First-principles data

CHGNet 0.3.0+D3(BJ) (machine-learned potential) predicts that the (010) surface of monoclinic InGa4AlN6 [Cm, No. 8] (4.9 Å slab) has a surface formation energy of 1.38 J/m2. LDA predicts that a freestanding sheet of rhombohedral HfNI [R-3m, No. 166] (2 layers thick) has an EA of 4.34 eV. GGA-PBE gives a (100)-oriented slab of CoB (thickness of about 8 Å, with substitution of the outermost Co by Mn) a ⟨dNN⟩ of 1.932 Å, a thickness d from the bottommost to the topmost atom of 7.014 Å and a nearest-neighbour distance from a substitution site to the rest of the slab of 2.088 Å. r²SCAN+rVV10 gives the Ge(Ni) defect in rhombohedral PtNiCuAl3 [R3m, No. 160] (1 out of 4) a substitution energy of -0.84 eV. LDA predicts that the neutral Cd(i) defect in orthorhombic CdZn2O3 [Cmc2_1, No. 36] (relative to the pure elements, supercell of 24 atoms) (remark: doubtful: it includes the strain energy of another functional's geometry) has an E_f of 2.90 eV. PBE+D3 gives the (11-20) surface of trigonal Al3PAs2 [P3m1, No. 156] (8.0 Å slab) an EA of 4.25 eV. LDA gives Co2NiCu3 [P-3m1] a DOS within ~0.4 eV of EF of 0.923 states/eV per atom, a spin polarization ratio near the Fermi energy of -56.40 % and a maximum local spin moment of 1.573 μB. r²SCAN gives trigonal CaZn2Sb2 [P-3m1, No. 164] a DOS within ~0.4 eV of EF of 0.035 states/eV per atom. r²SCAN+D4 predicts that trigonal In2Ga3AlN6 [P3m1, No. 156] has a calculated maximum gap around the Fermi energy of 0.938 eV and a calculated occupied-unoccupied gap of 0.938 eV. PBE+D3(BJ) predicts that a sheet of Ga4SeS3 [Cm] (1 layer) has an E_f of -0.63 eV per atom. r²SCAN+D3(BJ) predicts that the B(C) defect (next to 3 Si and 1 Sn) in trigonal GeSi2C2Sn [P3m1, No. 156] (1 out of 8) (remark: doubtful: it includes the strain energy of another functional's geometry) has a substitution energy of -1.41 eV. SevenNet-l3i5 (machine-learned potential) gives a freestanding sheet of Mo2Se3S an E_f of -0.74 eV per atom. GGA-PBE predicts that the (001) surface of bcc Fe [Im-3m, No. 229] (4.2 Å slab) has a DOS within ~0.2 eV of EF of 1.241 states/eV per atom, a spin polarization ratio near the Fermi energy of -69.63 % and a maximum local spin moment of 2.910 μB. GGA-PBEsol predicts that the Te(Cl) defect in a sheet of Fe2AsCl (with 25% tellurium) has a thickness d from the bottommost to the topmost atom of 3.424 Å, an average of the 4 shortest interatomic distances from the doping site of 2.503 Å and a relative variation of the area per atom of 2.227 %. GGA-PBE gives the (10-11) surface of ilmenite LiNbO3 (8.7 Å slab) an EA of 3.67 eV. Measurements on LiNbO3 (R3c) find an electron affinity of 1.5 eV. GGA-PBE predicts that the (110) surface of tetragonal CoFe3 [P4/mmm, No. 123] (7.9 Å slab) has a net magnetic moment μ of 2.36 μ_B/atom.